Simulation summary

HSE06 predicts that Zr2TiO6 (P42/mnm) has a theoretical E_g of 4.24 eV.
HSE06 predicts that Hf2Mg2Te4IBr3 (P3m1, trigonal) has a theoretical E_g of 0.00 eV.